First-principles data

According to HISS, O_i near the a-ZrO2/a-Al2O3 interface (a-Al2O3, 1.2 Å from interface 2, neighbours 1 Al + 1 O + 1 Zr at q = 0, 2 Al + 1 Zr at q = -2) (remark: one site in one model; a metastable level in HSE06; the same calculation in HSE06 missed its lab check) has a Fermi level above the amorphous ZrO2 VBM at which charge states 0 and -1 have equal formation energy of 3.21 eV. At the r²SCAN level, oxygen vacancy near the a-ZrO2/a-SiO2 interface (d = 0.6 Å from interface 2 into a-ZrO2, first shell 1 Si / 2 Zr) (remark: one site in one model; the glass itself may hold the carrier; the defect moves or rebonds away from this site; includes a wider rearrangement of the stack; a lower structure may be missing; the same calculation in HSE06 missed its lab check) shows a Fermi level above the amorphous ZrO2 VBM at which charge states +2 and 0 have equal formation energy of 3.67 eV.